Q: What does ωB97M-V/SMD//B3LYP-D4 with no outer waters give for [Rh(NH3)(OH)(H2O)4]²⁺(aq) (octahedral, singlet)?
A: The intrinsic atomic orbital (IAO) charge of the Rh atom is 1.35 e, the intrinsic atomic orbital charge on the ammonia ligand is 0.37 e, the ⟨q_IAO⟩ of the H₂O ligands is 0.20 e, the intrinsic atomic orbital (IAO) charge of the hydroxo ligand is -0.53 e and the maximum hydrogen IAO charge is 0.449 e.